First-principles data

At the r2SCAN+rVV10 level, a freestanding (100)-oriented film of rocksalt MgO (Fm-3m, 7 cation layers thick) (3×3 cell, bare, doped with 1 Ba for Mg per 79 Å² cell, dopants in the outermost cation layer) (remark: not checked against measurements; the k-mesh can miss a band edge) shows an IE (dopant-side face) of 4.10 eV, a VBM depth below the far-side vacuum level of 5.48 eV, an electron affinity E$_{ea}$ of the film face nearer the dopant atoms of 0.69 eV, a far-side electron affinity of 2.07 eV and a calculated band gap E$_g$ (counting any surface states) of 3.4 eV. According to one-shot HSE06 on r2SCAN+rVV10 orbitals and geometries, a free-standing (111) slab of polar orthorhombic (Pca21) ZrO$_2$ with 6 cation layers (polar axis c, with 1 × (OH⁻ added on the positive face and H⁺ added on the negative face), doped with 2 La for Zr and 1 O vacancy per 46 Å² cell, dopants in the outermost cation layer at the polarization's positive face) (remark: not checked against measurements; sensitive to the arrangement of H; the k-mesh can miss a band edge) has an ionization energy (IE) of the surface toward which the polarization points of 6.28 eV, an ionization energy of the negative polar surface of 7.05 eV, an electron affinity of the positive polar surface of 0.79 eV, an electron affinity of the negative polar surface of 1.56 eV and a calculated band gap E$_g$ (counting any surface states) of 5.5 eV. At the one-shot HSE06 on r2SCAN+rVV10 orbitals and geometries level, a free-standing (110) slab of monoclinic (P21/c) Hf$_{0.5}$Zr$_{0.5}$O$_2$ with 8 cation layers (Hf and Zr in alternate planes, with 1 × (3 O replaced by 2 N) on each face per 38 Å² cell) (remark: this method missed its lab check; the k-mesh can miss a band edge) shows an E$_{vac}$ − E$_{VBM}$(bulk) on the side with the higher vacuum level of 6.86 eV and a bulk-referenced ionization potential on the side with the lower vacuum level of 6.55 eV. According to r2SCAN+rVV10, a free-standing β-Ga$_2$O$_3$ ($\bar{2}$01) slab (C2/m phase) with 6 cation layers (indexed on a 12.2 × 3.0 × 5.8 Å cell, 2×1 cell, with 1 × (O replaced by 2 Cl) on each face per 45 Å² cell) (remark: the same calculation in HSE06 missed its lab check; the k-mesh can miss a band edge) has a bulk-referenced ionization potential (average of the two surfaces) of 8.94 eV. According to r2SCAN+rVV10, an isolated slab of 6 cation layers cleaved from bulk rutile TiO$_2$ (P42/mnm) along the (110) plane (2×1 cell, bare, doped with 1 Y for Ti and 1 interstitial H per 38 Å² cell, dopants in the middle layers) (remark: not checked against measurements; the k-mesh can miss a band edge) has an IE (higher-E$_{vac}$ face) of 7.72 eV, an ionization energy (IE) on the side with the lower vacuum energy of 7.28 eV, an E$_{vac}$ − E$_{CBM}$ at the surface with the higher vacuum level of 5.61 eV, an electron affinity E$_{ea}$ of the termination with the lower vacuum energy of 5.17 eV and a calculated band gap E$_g$ (counting any surface states) of 2.1 eV. According to one-shot HSE06 on r2SCAN+rVV10 orbitals and geometries, a freestanding Hf$_{0.5}$Zr$_{0.5}$O$_2$ membrane with (101) faces and 6 cation layers, derived from the tetragonal P42/nmc polymorph (indexed on a 3.6 × 3.6 × 5.2 Å cell, Hf and Zr in alternate planes, with 2 H2O taken up on each face, doped with 1 Si for Hf per 45 Å² cell, dopants in the second cation layer at the face with the higher vacuum level before doping) (remark: not checked against measurements; sensitive to the arrangement of H; the k-mesh can miss a band edge) has an ionisation energy at the face with the higher vacuum level before doping of 7.87 eV, a surface ionization energy, face with the lower undoped-film vacuum level of 7.58 eV, an electron affinity at the face with the higher vacuum level before doping of 1.95 eV, an electron affinity at the face with the lower pre-doping vacuum level of 1.67 eV and a calculated band gap E$_g$ (counting any surface states) of 5.9 eV. At the r2SCAN+rVV10 level, a free-standing (111) slab of polar orthorhombic (Pca21) ZrO$_2$ with 6 cation layers (polar axis c, with 1 × (OH⁻ added on the positive face and H⁺ added on the negative face), doped with 1 Sr for Zr and 1 O vacancy per 46 Å² cell, dopants in the middle layers) (remark: not checked against measurements; the doped film is only metastable; sensitive to the arrangement of H; the k-mesh can miss a band edge) shows an ionization energy (IE) of the surface toward which the polarization points of 6.52 eV, an ionization energy of the negative polar surface of 5.96 eV, an electron affinity of the positive polar surface of 2.65 eV, an electron affinity of the negative polar surface of 2.08 eV and a calculated band gap E$_g$ (counting any surface states) of 3.9 eV. According to one-shot HSE06 on r2SCAN+rVV10 orbitals and geometries, a free-standing (001) slab of polar orthorhombic (Pca21) HfO$_2$ with 6 cation layers (polar axis c, 1×2 cell, with 2 × (OH⁻ added on the positive face and H⁺ added on the negative face), doped with 1 Al for Hf and 1 F for O per 52 Å² cell, dopants in the middle layers) (remark: not checked against measurements; sensitive to the arrangement of H; the k-mesh can miss a band edge) has an ionization energy of the negative polar surface of 8.17 eV, an electron affinity of the positive polar surface of 2.01 eV and an electron affinity of the negative polar surface of 2.59 eV. At the HSE06 on r2SCAN+rVV10 geometries level, a free-standing (001) slab of polar orthorhombic (Pca21) ZrO$_2$ with 8 cation layers (polar axis c, with 2 H2O taken up on each face per 27 Å² cell, faces named by its polarization as cut) (remark: not checked against measurements; the film left that phase as it relaxed, and what it became depends on the search; sensitive to the arrangement of H; the k-mesh can miss a band edge) shows an ionization energy of the negative polar surface of 5.93 eV and an electron affinity of the negative polar surface of 0.68 eV. According to r2SCAN+rVV10, a free-standing (-111) film of 6 cation layers cut from monoclinic (P21/c) ZrO2 (bare, doped with 1 Zn for Zr and 1 O vacancy per 44 Å² cell, dopants in the second cation layer) (remark: not checked against measurements; the k-mesh can miss a band edge) has an IE (dopant-side face) of 6.81 eV, a VBM depth below the far-side vacuum level of 6.84 eV, an electron affinity E$_{ea}$ of the film face nearer the dopant atoms of 2.88 eV, a far-side electron affinity of 2.90 eV and a calculated band gap E$_g$ (counting any surface states) of 3.9 eV. At the r2SCAN+rVV10 level, a free-standing (110) film of 6 cation layers cut from rutile (P42/mnm) TiO2 (2×1 cell, bare, doped with 1 Al for Ti and 1 interstitial H per 38 Å² cell, dopants in the second cation layer) (remark: not checked against measurements; the k-mesh can miss a band edge) shows an IE (dopant-side face) of 7.71 eV, a VBM depth below the far-side vacuum level of 7.63 eV, an electron affinity E$_{ea}$ of the film face nearer the dopant atoms of 5.36 eV, a far-side electron affinity of 5.27 eV and a calculated band gap E$_g$ (counting any surface states) of 2.4 eV. According to one-shot HSE06 on r2SCAN+rVV10 orbitals and geometries, a free-standing (101) film of 4 cation layers cut from anatase (I41/amd) TiO2 (2×1 cell, with 1 × (O replaced by 2 Cl) on each face per 39 Å² cell) (remark: this method missed its lab check; the k-mesh can miss a band edge) has a bulk-referenced ionization potential (average of the two surfaces) of 9.50 eV. According to one-shot HSE06 on r2SCAN+rVV10 orbitals and geometries, a free-standing (100) slab of polar orthorhombic (Pca21) ZrO$_2$ with 6 cation layers (polar axis c, 1×2 cell, bare, doped with 1 Ta for Zr and 1 N for O per 51 Å² cell, dopants in the outermost cation layer) (remark: not checked against measurements; the k-mesh can miss a band edge) has an IE (dopant-side face) of 7.84 eV, a VBM depth below the far-side vacuum level of 8.11 eV, an electron affinity E$_{ea}$ of the film face nearer the dopant atoms of 3.06 eV, a far-side electron affinity of 3.34 eV and a calculated band gap E$_g$ (counting any surface states) of 4.8 eV. At the r2SCAN+rVV10 level, an isolated slab of 6 cation layers cleaved from bulk rutile TiO$_2$ (P42/mnm) along the (110) plane (2×1 cell, bare, doped with 1 Be for Ti and 1 O vacancy per 38 Å² cell, dopants in the second cation layer) (remark: not checked against measurements; the k-mesh can miss a band edge) shows an IE (dopant-side face) of 7.72 eV, a VBM depth below the far-side vacuum level of 7.67 eV, an electron affinity E$_{ea}$ of the film face nearer the dopant atoms of 5.30 eV, a far-side electron affinity of 5.25 eV and a calculated band gap E$_g$ (counting any surface states) of 2.4 eV. According to one-shot HSE06 on r2SCAN+rVV10 orbitals and geometries, a free-standing (001) slab of polar orthorhombic (Pca21) ZrO$_2$ with 6 cation layers (polar axis c, 1×2 cell, with 2 × (OH⁻ added on the positive face and H⁺ added on the negative face), doped with 2 Nd for Zr and 1 O vacancy per 53 Å² cell, dopants in the outermost cation layer at the polarization's negative face) (remark: not checked against measurements; sensitive to the arrangement of H; the k-mesh can miss a band edge; 4f levels left out) has an ionization energy (IE) of the surface toward which the polarization points of 7.46 eV, an ionization energy of the negative polar surface of 6.72 eV, an electron affinity of the positive polar surface of 2.21 eV, an electron affinity of the negative polar surface of 1.47 eV and a calculated band gap E$_g$ (counting any surface states) of 5.2 eV. According to r2SCAN+rVV10, a free-standing (101) film of 8 cation layers cut from polar orthorhombic (Pca21) HfO2 (polar axis c, with 3 × (O added as a peroxide) on each face per 36 Å² cell) (remark: not checked against measurements; the k-mesh can miss a band edge) has an ionization energy (IE) of the surface toward which the polarization points of 5.19 eV, an electron affinity of the negative polar surface of 5.58 eV and a calculated band gap E$_g$ (counting any surface states) of 1.8 eV.